First-principles data

## CuBaLiGe(001) slab (P21/m, #11)
PBE results
work function: 2.0 eV

## half-Heusler AlLiSi(110) slab
r²SCAN+rVV10 results
work function: 4.0 eV

## WTa3Li2O12(100) slab (Cmm2, #35)
r²SCAN results
work function: 8.0 eV

## AuBa(110) slab (Pnma, #62)
PBE results
work function: 2.5 eV

## Hf2S(0001) slab (P63/mmc, #194)
r²SCAN+rVV10 results
work function: 5.0 eV

## Ru2SrSi2(001) slab (I4/mmm, #139)
PBE results
work function: 1.8 eV

## YRe2 (Fd-3m), (111) surface
PBE results
work function: 2.6 eV

## ThCaSi2(001) slab (Pmmn, #59)
r²SCAN+rVV10 results
work function: 2.1 eV

## ThTe (Pm-3m), (110) surface
PBE results
work function: 2.7 eV

## AuPdBa2(001) slab (P21/m, #11)
r²SCAN results
work function: 1.9 eV

## Al5Pt7Ir6Zr2(113) slab (P4/mmm, #123)
r²SCAN results
work function: 4.6 eV

## NiTi5Sb2(100) slab (I4/mcm, #140)
r²SCAN results
work function: 4.0 eV

## MoTiS(001) slab (P4/nmm, #129)
r²SCAN results
work function: 4.0 eV

## Pd3Ba(210) slab (Pm-3m, #221)
PBE results
work function: 3.1 eV

## Hg2Zr3H4(001) slab (I4/mmm, #139)
r²SCAN+rVV10 results
work function: 4.3 eV

## tetragonal WSi2(101) slab
PBE results
work function: 5.0 eV
measured: WSi2 (I4/mmm): work function = 4.7 eV (approximate mid-value of reported values)

## IrLiB(100) slab (Fddd, #70)
PBE results
work function: 4.0 eV

## NbSeS(0001) slab (P-3m1, #164)
PBE results
work function: 5.6 eV

## AlBa2Ge(001) slab (Pmmn, #59)
r²SCAN+rVV10 results
work function: 2.1 eV

## B2 InLa(110) slab
r²SCAN results
work function: 3.0 eV

## MgAcSi(103) slab (P4/nmm, #129)
r²SCAN results
work function: 2.8 eV

## Rh2Pt7Te8(01-12) slab (R-3m, #166)
r²SCAN+rVV10 results
work function: 4.9 eV

## DyCaSi(101) slab (Pnma, #62)
r²SCAN results
work function: 2.8 eV

## SnLa4(110) slab (I4/m, #87)
r²SCAN+rVV10 results
work function: 3.0 eV

## ZnPdBa(10-12) slab (P63/mmc, #194)
r²SCAN results
work function: 2.7 eV

## YAu (Cmcm), (010) surface
r²SCAN+rVV10 results
work function: 3.5 eV

## NiKAs(101) slab (Pnma, #62)
r²SCAN results
work function: 2.2 eV

## epsilon-W2C(10-10) slab
r²SCAN results
work function: 4.2 eV
measured: W2C (phase not stated): work function = 4.58 eV (Richardson constant 190 A/cm2K2)

## MgAu4 (I4/m), (301) surface
r²SCAN results
work function: 4.5 eV

## B2 ZnSc(110) slab (Pm-3m, #221)
PBE results
work function: 3.9 eV

## InPd2Ac(100) slab (Pnma, #62)
r²SCAN results
work function: 2.6 eV

## OsPS (P21/c), (100) surface
r²SCAN results
work function: 5.0 eV